DFT results

ordered Ba3Mo0.5W0.5O6 in R-3 (under biaxial strain of -2% in the (10-10) plane) was studied in HSE06, where its average volume per atom equals 17.9 A^3/atom.

Within PBE0, ordered CsSrP0.5As0.5 in P4mm (under biaxial strain of -2.25% in the (001) plane) is found to have a calculated lowest direct bandgap of 2.625 eV.